DFT results

compound  system  method  remark  result
GaN:Si (P6_3mc, N_Si = 6.1×10²⁰ cm⁻³, substitutional on 1.39% of the N sublattice)  periodic array of neutral dopants, at the undoped r2SCAN lattice, no spin-orbit coupling  r²SCAN  not checked against measurements  band velocity relative to the undoped band's (corrected for the array's band folding, valence band, at the level that one hole per dopant would reach) 0.97; retained unfolding weight (valence band, at the level for 1 hole per dopant) 67 %; share of the band on Si (valence band, at the level that one hole per dopant would reach) 0.2 %; share of the band on the replaced atom before doping (valence band, at the level that one hole per dopant would reach) 1.1 %
InAs (F-43m) with Mg on 6.25% of the In sites (1.1×10²¹ cm⁻³)  periodic array of neutral dopants, at the undoped r2SCAN+rVV10 lattice, no spin-orbit coupling  r²SCAN  not checked against measurements  ratio of doped to pristine band group velocity at the Fermi level, with supercell folding corrected for 0.94; Bloch character of the unfolded band at the Fermi energy 97 %; site-projected band weight on Mg (Fermi surface) 0.7 %; projected weight of the undoped band on the atom to be replaced, at the Fermi surface 1.7 %
InGaZnO₄ (space group R3m) doped with 3.1×10²¹ cm⁻³ S on 6.25% of the O sites  crystal with Ga and Zn in separate layers, periodic array of neutral dopants, site beside 1 Ga and 3 Zn, at the undoped r2SCAN lattice, site symmetry 3m, no spin-orbit coupling  r²SCAN  not checked against measurements; another form is close in energy, and other methods may prefer it  doped-to-undoped conduction band velocity ratio at the filling level for one electron per dopant, corrected for supercell band folding 1; fraction of spectral weight remaining in the unfolded conduction band at the one-electron-per-dopant filling level 92 %; fraction of conduction-band weight on sulfur at the level one electron per dopant would fill to 2.5 %; percentage contribution of the replaced atom to the undoped conduction band, at the level it would fill to if each dopant gave one electron 2.6 %
ZnO (P63mc) with F on 1.39% of the O sites (5.9×10²⁰ cm⁻³)  periodic array of neutral dopants, at the undoped r2SCAN lattice, no spin-orbit coupling  TASK on r2SCAN geometries  not checked against measurements  ratio of doped to pristine band group velocity at the Fermi level, with supercell folding corrected for 1; Bloch character of the unfolded band at the Fermi energy 99 %; site-projected band weight on F (Fermi surface) 0.4 %; projected weight of the undoped band on the atom to be replaced, at the Fermi surface 0.7 %
ZnO:Mg (P6_3mc, N_Mg = 5.9×10²⁰ cm⁻³, substitutional on 1.39% of the Zn sublattice)  periodic array of neutral dopants, at the undoped r2SCAN lattice, no spin-orbit coupling  r²SCAN  not checked against measurements  doped-to-undoped conduction band velocity ratio at the filling level for one electron per dopant, corrected for supercell band folding 1; fraction of spectral weight remaining in the unfolded conduction band at the one-electron-per-dopant filling level 100 %; fraction of conduction-band weight on magnesium at the level one electron per dopant would fill to 0.2 %; percentage contribution of the replaced atom to the undoped conduction band, at the level it would fill to if each dopant gave one electron 0.6 %
P-4m2 Si₃Ge with 2.5×10²⁰ Sn atoms/cm³ occupying 0.694% of the Si positions  ordered alloy, periodic array of neutral dopants, site beside 2 Si and 2 Ge, at the undoped r2SCAN lattice, site symmetry mm2, no spin-orbit coupling  LAK on r2SCAN geometries  not checked against measurements; another form is close in energy, and other methods may prefer it  doped-to-undoped conduction band velocity ratio at the filling level for one electron per dopant, corrected for supercell band folding 1; fraction of spectral weight remaining in the unfolded conduction band at the one-electron-per-dopant filling level 100 %; fraction of conduction-band weight on tin at the level one electron per dopant would fill to 0.6 %; percentage contribution of the replaced atom to the undoped conduction band, at the level it would fill to if each dopant gave one electron 0.5 %
InGaZnO₄ (space group R3m) doped with 3.1×10²¹ cm⁻³ Ge on 25% of the In sites  crystal with Ga and Zn in separate layers, periodic array of neutral dopants, at the undoped r2SCAN lattice, no spin-orbit coupling  HSE06 on r2SCAN geometries  not checked against measurements  ratio of doped to pristine band group velocity at the Fermi level, with supercell folding corrected for 1.04; Bloch character of the unfolded band at the Fermi energy 89 %; site-projected band weight on Ge (Fermi surface) 8.5 %; projected weight of the undoped band on the atom to be replaced, at the Fermi surface 5.7 %
crystalline germanium (Fd-3m) with 2.0×10²⁰ cm⁻³ of bismuth impurities occupying 0.463% of the lattice sites  periodic array of neutral dopants, at the undoped r2SCAN lattice, no spin-orbit coupling, conduction band edge taken at L  LAK on r2SCAN geometries  not checked against measurements  ratio of doped to pristine band group velocity at the Fermi level, with supercell folding corrected for 0.94; Bloch character of the unfolded band at the Fermi energy 87 %; site-projected band weight on Bi (Fermi surface) 3.5 %; projected weight of the undoped band on the atom to be replaced, at the Fermi surface 0.5 %
Ta-doped β-Ga₂O₃ (C2/m, 1.67% of Ga sites substituted, 6.3×10²⁰ cm⁻³)  periodic array of neutral dopants, site beside 6 O, at the undoped r2SCAN lattice, no spin-orbit coupling  LAK on r2SCAN geometries  not checked against measurements  ratio of doped to pristine band group velocity at the Fermi level, with supercell folding corrected for 0.98; Bloch character of the unfolded band at the Fermi energy 98 %; site-projected band weight on Ta (Fermi surface) 1.2 %; projected weight of the undoped band on the atom to be replaced, at the Fermi surface 0.9 %
B-substituted Si (Fd-3m, dopant site fraction 3.12%, dopant density 1.5×10²¹ cm⁻³)  periodic array of neutral dopants, at the undoped r2SCAN lattice, no spin-orbit coupling  r²SCAN  not checked against measurements  ratio of doped to pristine band group velocity at the Fermi level, with supercell folding corrected for 1; Bloch character of the unfolded band at the Fermi energy 99 %; site-projected band weight on B (Fermi surface) 4.1 %; projected weight of the undoped band on the atom to be replaced, at the Fermi surface 3.1 %
SiGe (F-43m) with Ga on 3.7% of the Si sites (8.7×10²⁰ cm⁻³)  ordered alloy, periodic array of neutral dopants, at the undoped r2SCAN lattice, no spin-orbit coupling  LAK on r2SCAN geometries  not checked against measurements  ratio of doped to pristine band group velocity at the Fermi level, with supercell folding corrected for 1; Bloch character of the unfolded band at the Fermi energy 89 %; site-projected band weight on Ga (Fermi surface) 6.2 %; projected weight of the undoped band on the atom to be replaced, at the Fermi surface 1.5 %
Ta-doped β-Ga₂O₃ (C2/m, 4.17% of Ga sites substituted, 1.6×10²¹ cm⁻³)  periodic array of neutral dopants, site beside 6 O, at the undoped r2SCAN lattice, no spin-orbit coupling  r²SCAN  not checked against measurements  ratio of doped to pristine band group velocity at the Fermi level, with supercell folding corrected for 0.96; Bloch character of the unfolded band at the Fermi energy 95 %; site-projected band weight on Ta (Fermi surface) 2.2 %; projected weight of the undoped band on the atom to be replaced, at the Fermi surface 2.0 %
4H-SiC:Sn (P63mc, [Sn] = 1.3×10²¹ cm⁻³, 2.78% of Si sites)  periodic array of neutral dopants, site beside 4 C (hexagonal), at the undoped r2SCAN lattice, site symmetry 3m, no spin-orbit coupling  TASK on r2SCAN geometries  not checked against measurements; another form is close in energy, and other methods may prefer it  doped-to-undoped conduction band velocity ratio at the filling level for one electron per dopant, corrected for supercell band folding 0.99; fraction of spectral weight remaining in the unfolded conduction band at the one-electron-per-dopant filling level 97 %; fraction of conduction-band weight on tin at the level one electron per dopant would fill to 2.3 %; percentage contribution of the replaced atom to the undoped conduction band, at the level it would fill to if each dopant gave one electron 1.9 %
Si-substituted Ge (Fd-3m, dopant site fraction 3.12%, dopant density 1.4×10²¹ cm⁻³)  periodic array of neutral dopants, at the undoped r2SCAN lattice, no spin-orbit coupling, conduction band edge taken at L  LAK on r2SCAN geometries  not checked against measurements  doped-to-undoped conduction band velocity ratio at the filling level for one electron per dopant, corrected for supercell band folding 0.99; fraction of spectral weight remaining in the unfolded conduction band at the one-electron-per-dopant filling level 99 %; fraction of conduction-band weight on silicon at the level one electron per dopant would fill to 2.5 %; percentage contribution of the replaced atom to the undoped conduction band, at the level it would fill to if each dopant gave one electron 3.1 %
4H-SiC:P (P63mc, [P] = 3.0×10²¹ cm⁻³, 6.25% of Si sites)  periodic array of neutral dopants, site beside 4 C (quasi-cubic), at the undoped r2SCAN lattice, site symmetry 3m, no spin-orbit coupling  TASK on r2SCAN geometries  not checked against measurements; another form is close in energy, and other methods may prefer it  ratio of doped to pristine band group velocity at the Fermi level, with supercell folding corrected for 0.97; Bloch character of the unfolded band at the Fermi energy 83 %; site-projected band weight on P (Fermi surface) 17 %; projected weight of the undoped band on the atom to be replaced, at the Fermi surface 4.1 %
heavily phosphorus-doped 4H-SiC (P6_3mc) with 0.781% carbon-site substitution (3.8×10²⁰ cm⁻³)  periodic array of neutral dopants, site beside 4 Si (quasi-cubic), at the undoped r2SCAN lattice, site symmetry 3m, no spin-orbit coupling  TASK on r2SCAN geometries  not checked against measurements; another form is close in energy, and other methods may prefer it  ratio of doped to pristine band group velocity at the Fermi level, with supercell folding corrected for 0.99; Bloch character of the unfolded band at the Fermi energy 74 %; site-projected band weight on P (Fermi surface) 2.3 %; projected weight of the undoped band on the atom to be replaced, at the Fermi surface 0.4 %
heavily aluminum-doped 4H-SiC (P6_3mc) with 1.56% silicon-site substitution (7.6×10²⁰ cm⁻³)  periodic array of neutral dopants, site beside 4 C (hexagonal), at the undoped r2SCAN lattice, site symmetry 3m, no spin-orbit coupling  LAK on r2SCAN geometries  not checked against measurements; another form is close in energy, and other methods may prefer it  ratio of doped to pristine band group velocity at the Fermi level, with supercell folding corrected for 0.93; Bloch character of the unfolded band at the Fermi energy 83 %; site-projected band weight on Al (Fermi surface) 2.2 %; projected weight of the undoped band on the atom to be replaced, at the Fermi surface 0.4 %
crystalline silicon (Fd-3m) with 7.7×10²⁰ cm⁻³ of germanium impurities occupying 1.56% of the lattice sites  periodic array of neutral dopants, at the undoped r2SCAN lattice, no spin-orbit coupling  r²SCAN  not checked against measurements  doped-to-undoped conduction band velocity ratio at the filling level for one electron per dopant, corrected for supercell band folding 1; fraction of spectral weight remaining in the unfolded conduction band at the one-electron-per-dopant filling level 99 %; fraction of conduction-band weight on germanium at the level one electron per dopant would fill to 2.0 %; percentage contribution of the replaced atom to the undoped conduction band, at the level it would fill to if each dopant gave one electron 1.6 %
4H-SiC (P63mc) with Sn on 0.781% of the C sites (3.8×10²⁰ cm⁻³)  periodic array of neutral dopants, site beside 4 Si (hexagonal), at the undoped r2SCAN lattice, site symmetry 3m, no spin-orbit coupling  r²SCAN  not checked against measurements; another form is close in energy, and other methods may prefer it  doped-to-undoped conduction band velocity ratio at the filling level for one electron per dopant, corrected for supercell band folding 0.98; fraction of spectral weight remaining in the unfolded conduction band at the one-electron-per-dopant filling level 81 %; fraction of conduction-band weight on tin at the level one electron per dopant would fill to 2.4 %; percentage contribution of the replaced atom to the undoped conduction band, at the level it would fill to if each dopant gave one electron 0.1 %
tin-doped In₂O₃ (Ia-3) containing 9.5×10²⁰ cm⁻³ of substitutional Sn_In (3.12% of that sublattice)  periodic array of neutral dopants, site beside 6 O, at the undoped r2SCAN lattice, site symmetry -3, no spin-orbit coupling  HSE06 on r2SCAN geometries  not checked against measurements; another form is close in energy, and other methods may prefer it  ratio of doped to pristine band group velocity at the Fermi level, with supercell folding corrected for 1.01; Bloch character of the unfolded band at the Fermi energy 98 %; site-projected band weight on Sn (Fermi surface) 3.1 %; projected weight of the undoped band on the atom to be replaced, at the Fermi surface 1.7 %
R3m InGaZnO₄ with Al substituted for 6.25% of the Zn atoms (7.7×10²⁰ cm⁻³)  crystal with Ga and Zn in separate layers, periodic array of neutral dopants, at the undoped r2SCAN lattice, no spin-orbit coupling  LAK on r2SCAN geometries  not checked against measurements  ratio of doped to pristine band group velocity at the Fermi level, with supercell folding corrected for 1; Bloch character of the unfolded band at the Fermi energy 99 %; site-projected band weight on Al (Fermi surface) 0.2 %; projected weight of the undoped band on the atom to be replaced, at the Fermi surface 0.5 %
heavily germanium-doped 4H-SiC (P6_3mc) with 1.56% carbon-site substitution (7.6×10²⁰ cm⁻³)  periodic array of neutral dopants, site beside 4 Si (quasi-cubic), at the undoped r2SCAN lattice, site symmetry 3m, no spin-orbit coupling  TASK on r2SCAN geometries  not checked against measurements; another form is close in energy, and other methods may prefer it  doped-to-undoped conduction band velocity ratio at the filling level for one electron per dopant, corrected for supercell band folding 0.98; fraction of spectral weight remaining in the unfolded conduction band at the one-electron-per-dopant filling level 92 %; fraction of conduction-band weight on germanium at the level one electron per dopant would fill to 1.8 %; percentage contribution of the replaced atom to the undoped conduction band, at the level it would fill to if each dopant gave one electron 0.8 %
InGaZnO₄ (space group R3m) doped with 1.4×10²¹ cm⁻³ Lu on 11.1% of the In sites  crystal with Ga and Zn in separate layers, periodic array of neutral dopants, at the undoped r2SCAN lattice, no spin-orbit coupling  LAK on r2SCAN geometries  not checked against measurements  doped-to-undoped conduction band velocity ratio at the filling level for one electron per dopant, corrected for supercell band folding 0.99; fraction of spectral weight remaining in the unfolded conduction band at the one-electron-per-dopant filling level 97 %; fraction of conduction-band weight on lutetium at the level one electron per dopant would fill to 0.9 %; percentage contribution of the replaced atom to the undoped conduction band, at the level it would fill to if each dopant gave one electron 2.9 %
R3m InGaZnO₄ with Al substituted for 6.25% of the Ga atoms (7.7×10²⁰ cm⁻³)  crystal with Ga and Zn in separate layers, periodic array of neutral dopants, at the undoped r2SCAN lattice, no spin-orbit coupling  r²SCAN  not checked against measurements  doped-to-undoped conduction band velocity ratio at the filling level for one electron per dopant, corrected for supercell band folding 0.99; fraction of spectral weight remaining in the unfolded conduction band at the one-electron-per-dopant filling level 100 %; fraction of conduction-band weight on aluminum at the level one electron per dopant would fill to 0.3 %; percentage contribution of the replaced atom to the undoped conduction band, at the level it would fill to if each dopant gave one electron 1.0 %
Ga-doped 3C-SiC (F-43m, 7.6×10²⁰ cm⁻³, 1.56% of C sites substituted)  periodic array of neutral dopants, at the undoped r2SCAN lattice, no spin-orbit coupling  r²SCAN  not checked against measurements  band velocity relative to the undoped band's (corrected for the array's band folding, valence band, at the level that one hole per dopant would reach) 0.87; retained unfolding weight (valence band, at the level for 1 hole per dopant) 78 %; share of the band on Ga (valence band, at the level that one hole per dopant would reach) 0.9 %; share of the band on the replaced atom before doping (valence band, at the level that one hole per dopant would reach) 1.1 %
heavily boron-doped Si₃Ge (P-4m2) with 12.5% germanium-site substitution (1.5×10²¹ cm⁻³)  ordered alloy, periodic array of neutral dopants, at the undoped r2SCAN lattice, no spin-orbit coupling  r²SCAN  not checked against measurements  ratio of doped to pristine band group velocity at the Fermi level, with supercell folding corrected for 0.99; Bloch character of the unfolded band at the Fermi energy 97 %; site-projected band weight on B (Fermi surface) 3.1 %; projected weight of the undoped band on the atom to be replaced, at the Fermi surface 4.2 %
carbon-doped SiGe (F-43m) with a dopant concentration of 8.7×10²⁰ atoms/cm³ (3.7% of the germanium replaced)  ordered alloy, periodic array of neutral dopants, at the undoped r2SCAN lattice, no spin-orbit coupling  r²SCAN  not checked against measurements  doped-to-undoped conduction band velocity ratio at the filling level for one electron per dopant, corrected for supercell band folding 0.96; fraction of spectral weight remaining in the unfolded conduction band at the one-electron-per-dopant filling level 87 %; fraction of conduction-band weight on carbon at the level one electron per dopant would fill to 2.9 %; percentage contribution of the replaced atom to the undoped conduction band, at the level it would fill to if each dopant gave one electron 2.0 %
Sn-doped SiGe (F-43m, 6.25% of Ge sites substituted, 1.5×10²¹ cm⁻³)  ordered alloy, periodic array of neutral dopants, at the undoped r2SCAN lattice, no spin-orbit coupling  r²SCAN  not checked against measurements  doped-to-undoped conduction band velocity ratio at the filling level for one electron per dopant, corrected for supercell band folding 1; fraction of spectral weight remaining in the unfolded conduction band at the one-electron-per-dopant filling level 98 %; fraction of conduction-band weight on tin at the level one electron per dopant would fill to 3.6 %; percentage contribution of the replaced atom to the undoped conduction band, at the level it would fill to if each dopant gave one electron 3.2 %
P-4m2 phase of Si₃Ge with 1.5×10²¹ phosphorus atoms per cubic centimeter filling 12.5% of the germanium lattice positions  ordered alloy, periodic array of neutral dopants, at the undoped r2SCAN lattice, no spin-orbit coupling  r²SCAN  not checked against measurements  ratio of doped to pristine band group velocity at the Fermi level, with supercell folding corrected for 0.98; Bloch character of the unfolded band at the Fermi energy 94 %; site-projected band weight on P (Fermi surface) 7.9 %; projected weight of the undoped band on the atom to be replaced, at the Fermi surface 4.4 %
phosphorus-doped SiGe (F-43m) with a dopant concentration of 2.2×10²⁰ atoms/cm³ (0.926% of the germanium replaced)  ordered alloy, periodic array of neutral dopants, at the undoped r2SCAN lattice, no spin-orbit coupling  r²SCAN  not checked against measurements  ratio of doped to pristine band group velocity at the Fermi level, with supercell folding corrected for 0.98; Bloch character of the unfolded band at the Fermi energy 95 %; site-projected band weight on P (Fermi surface) 2.6 %; projected weight of the undoped band on the atom to be replaced, at the Fermi surface 0.5 %
InGaZnO₄ (space group R3m) doped with 3.1×10²¹ cm⁻³ Tl on 25% of the Ga sites  crystal with Ga and Zn in separate layers, periodic array of neutral dopants, at the undoped r2SCAN lattice, no spin-orbit coupling  TASK on r2SCAN geometries  not checked against measurements  doped-to-undoped conduction band velocity ratio at the filling level for one electron per dopant, corrected for supercell band folding 0.83; fraction of spectral weight remaining in the unfolded conduction band at the one-electron-per-dopant filling level 56 %; fraction of conduction-band weight on thallium at the level one electron per dopant would fill to 34 %; percentage contribution of the replaced atom to the undoped conduction band, at the level it would fill to if each dopant gave one electron 4.8 %
crystalline silicon (Fd-3m) with 9.2×10²⁰ cm⁻³ of boron impurities occupying 1.85% of the lattice sites  periodic array of neutral dopants, at the undoped r2SCAN lattice, no spin-orbit coupling  TASK on r2SCAN geometries  not checked against measurements  ratio of doped to pristine band group velocity at the Fermi level, with supercell folding corrected for 1; Bloch character of the unfolded band at the Fermi energy 99 %; site-projected band weight on B (Fermi surface) 2.6 %; projected weight of the undoped band on the atom to be replaced, at the Fermi surface 1.9 %